According to r²SCAN-D4//ωB97X-D3(BJ), the gas-phase dissociative ionization e⁻ + SiCl2(OEt) → SiCl(OEt)⁺ + Cl + 2 e⁻ (remark: not checked against measurements) has a thermochemical threshold at 0 K of 11.69 eV.
According to r²SCAN+rVV10 + harmonic transition-state theory on rescaled r²SCAN geometries and vibrations, Hᵢ migration in platinum (Pt) (#225) (1 × 10⁵ Pa H₂, excl. tunneling, ideal dilute solution assumed with no compound forming) (remark: the same calculation in r2SCAN missed its lab check on activation energies; run without spin, though r2SCAN would give the crystal moments; rough, as the barrier is comparable to kT) has a common logarithm of the permeability coefficient in atoms per metre per second at 100 °C of 10.8, a common logarithm of the permeability coefficient in atoms per metre per second at 400 °C of 14.7 and a common logarithm of the permeability coefficient in atoms per metre per second at 800 °C of 16.4.
According to PBEsol on r²SCAN geometries, slip by 1/2[110] on (001) in HfN (Fm-3m) (remark: not checked against measurements) has an unstable stacking energy, atoms relaxed only perpendicular to the fault plane of 2573 mJ/m².
At the r2SCAN meta-GGA level, an H atom (neighbours In at 1.79 Å (which has 4 O); nearest O at 2.71 and 2.72 Å) at an O vacancy holding one H (charge -1; as H on metal; the missing O was bonded to 3 In; nearest metals In at 1.7 Å, In at 1.9 Å, In at 2.4 Å, Ga at 3.4 Å and In at 3.4 Å) in amorphous In-Ga-O with In:Ga = 1:1 (remark: such values missed their lab check, which had only other elements; a learned potential made the glass; metals trap two of the electrons, and in HSE06 such forms are almost never as stable as charge +1) shows a quadrupolar coupling C_Q(²H) of 0.049 MHz and an asymmetry parameter of the nuclear quadrupole interaction of 0.17.
According to ωB97M-V/C-PCM//B3LYP-D4, the aqueous cleavage of the Ge-O bond of Ge(OH)2F-OGe(OH)3 (a cluster model of GeO2) by HF with H3O⁺ (3 further explicit waters, etchant at 1 mol/L, its parts already together, associative path) (remark: this method missed its lab check) has a free energy of activation ΔG_act (25 °C, max. rise from reactants or any prior minimum) of 32.9 kJ mol⁻¹ and a log10 of the pseudo-first-order Eyring rate constant per bond in s⁻¹ at 25 °C and 1 mol/L preassociated etchant of 7.0.
At the HSE06 on r²SCAN+rVV10 geometries level, Hf₀.₅Zr₀.₅O₂ in the tetragonal P42/nmc phase with 12.5% cerium substitution on the cation sublattice (epitaxially strained to the (111) plane of the polar phase at -2% biaxial strain, in its own lowest-energy orientation, single Hf₁₄Zr₁₄Ce₄O₆₄ SQS) (remark: not checked against measurements; the tetragonal cell is distorted, and is tetragonal only on average) shows a theoretical bandgap energy (counting any defect levels) of 4.04 eV.
According to r²SCAN+rVV10, Zr-doped o-HfO₂ (Pca2₁) at 75% of the cation sites, with the dopants layered in successive adjacent cation planes perpendicular to a (fully relaxed Zr₂₄Hf₈O₆₄ supercell, single-domain, x_1 along the long axis and x_3 along P, with P referenced to fluorite) (remark: not checked against measurements) has an elastic tensor component C44 of 91 GPa, an elastic tensor component C55 of 93 GPa and an elastic tensor component C66 of 131 GPa.
At the r²SCAN-D4//ωB97X-D3(BJ) level, the gas-phase dissociation Ni(CO)2(py) → Ni(CO)(py) + CO (py: pyridine) (remark: not checked against measurements) shows a D_0 of 1.57 eV.